Formula	Symmetry	Method	Result
tetragonal Dy₉Sb₅O₅	P4/n	r²SCAN	imaginary dielectric function ε_2 (interband only) at 3 eV 9.4; imaginary dielectric function ε_2 (interband only) at 5 eV 8.8
orthorhombic Cu₂PtSi (copper platinum silicide)	Immm	r²SCAN	imaginary dielectric function ε_2 (interband only) at 3 eV 11; imaginary dielectric function ε_2 (interband only) at 5 eV 8.0
Sm2Pt3Ge5	Ibam	r²SCAN	imaginary dielectric function ε_2 (interband only) at 0.5 eV 56; imaginary dielectric function ε_2 (interband only) at 0.75 eV 39; imaginary dielectric function ε_2 (interband only) at 1 eV 33; imaginary dielectric function ε_2 (interband only) at 1.25 eV 28; imaginary dielectric function ε_2 (interband only) at 1.5 eV 26; imaginary dielectric function ε_2 (interband only) at 2 eV 18
orthorhombic Ca₂GaSi₃ (calcium gallium silicide)	Fmmm	r²SCAN	imaginary dielectric function ε_2 (interband only) at 3 eV 17; imaginary dielectric function ε_2 (interband only) at 5 eV 8.3
orthorhombic Pd₄TlSb₂As	Imm2	r²SCAN	imaginary dielectric function ε_2 (interband only) at 0.5 eV 109; imaginary dielectric function ε_2 (interband only) at 0.75 eV 65; imaginary dielectric function ε_2 (interband only) at 1 eV 43; imaginary dielectric function ε_2 (interband only) at 1.25 eV 31; imaginary dielectric function ε_2 (interband only) at 1.5 eV 27; imaginary dielectric function ε_2 (interband only) at 2 eV 16
tetragonal Sc-Co-Au compound Sc₅Co₂Au	I4/mcm	r²SCAN	imaginary dielectric function ε_2 (interband only) at 3 eV 11; imaginary dielectric function ε_2 (interband only) at 5 eV 6.1
Ba2SrAl2Ge2	Immm	r²SCAN	imaginary dielectric function ε_2 (interband only) at 3 eV 14; imaginary dielectric function ε_2 (interband only) at 5 eV 6.1
tetragonal Ti-Cr-Cu compound Ti₂CrCu	P4/mmm	r²SCAN	imaginary dielectric function ε_2 (interband only) at 3 eV 20; imaginary dielectric function ε_2 (interband only) at 5 eV 10